## Al15O96V3W22 in P1, triclinic
HSE06 results
calculated band-gap energy: 1.23 eV

## MgTaCoZn in F-43m
HSE06 results
calculated band-gap energy: 0.88 eV

## As12Cd5MgSn6 in C2, monoclinic
HSE06 results
calculated band-gap energy: 0.40 eV

## FeGeW in F-43m, cubic
HSE06 results
calculated band-gap energy: 0.83 eV

## As2Ca4Cd2Se3 in P-3m1, trigonal
G0W0 with spin-orbit coupling results
calculated band-gap energy: 2.21 eV

## ordered CdSe0.25S0.75 in Pmn21, orthorhombic
r2SCAN+rVV10 results
calculated band-gap energy: 1.46 eV

## AuDyS2 in R-3m, rhombohedral
HSE06 results
remark: 4f levels left out
calculated band-gap energy: 2.80 eV

## Al2Cu7O10 in C2/m, monoclinic
r2SCANh results
calculated band-gap energy: 1.79 eV

## C5Hf4Ta in R-3m, rhombohedral
r2SCAN results
calculated band-gap energy: 0.00 eV

## H4InNa in Cmcm, orthorhombic
HSE06 results
calculated band-gap energy: 5.22 eV

## AlCu3Hf5Ir2Sn4 in Cmc21, orthorhombic
HSE06 results
calculated band-gap energy: 0.00 eV

## Ca2PbSnSi2O10 in P21
HSE06 results
calculated band-gap energy: 3.19 eV

## K8Ba8Nb8TeS31 in Pm
HSEsol results
calculated band-gap energy: 2.75 eV

## HgO36Pb12Zr11 in P1, triclinic
HSE06 results
calculated band-gap energy: 1.45 eV

## LiPr2TaO6 in P21/c
HSE06 results
remark: 4f levels left out
calculated band-gap energy: 5.52 eV

## AgO12ScSr4Te2 in P-1, triclinic
HSE06 results
calculated band-gap energy: 3.13 eV